1. KZr2Ir2Pt2AlAs2 [R-3m], interstitial He: DFT (r2SCAN) (remark: in a cell of 30 atoms) binding energy of one added He atom -0.54 eV, volume that one added He atom takes up 8.7 Å³
2. tetragonal Fe₂MgO₁₄Sr₆W [P4]: r2SCAN+U volume 13 Å³ per atom
3. tetragonal FePt₂Zn [I4/mmm]: DFT (r2SCAN) density 15.05 g/cm³, energy above competing phases 0 meV/atom, cohesive energy 4.86 eV/atom, states at Fermi level 0.21 per eV per atom
4. orthorhombic As₂SeTh₃ [Immm]: DFT (PBEsol) net moment 0.0 μB per atom
5. monoclinic Ba₈GdO₂₄TaTi₅Zr [Cm]: DFT (r2SCAN) shear modulus 72 GPa, Young's modulus 181 GPa
6. triclinic Co₇CuO₃₂S₇Te [P1]: r2SCAN+U shear modulus 36 GPa, Young's modulus 93 GPa
7. monoclinic Ca₆KO₈ [P2₁/m]: DFT (r2SCAN) volume 15 Å³ per atom
8. tetragonal Mg₂NiPt₉ [P4/mmm]: DFT (r2SCAN) net moment 0.0 μB per atom
9. rhombohedral O₃SrZr [R3̄]: DFT (r2SCAN) net moment 0.0 μB per atom
10. tetragonal As₄CoO₃₂Pr₈V₃ [I4̄2m]: DFT (r2SCAN) (remark: 4f levels left out) theoretical band gap 1.1 eV
11. cubic AsCuLi₂ [F4̄3m]: r2SCAN+rVV10 binding energy of a hydrogen-like donor 3.3 meV, orbital radius of a hydrogen-like donor 99.4 Å, static permittivity that screens a point charge 21.8
12. cubic Ag₂₄O₃₂P₇Pa [I23]: r2SCANh theoretical band gap 1.7 eV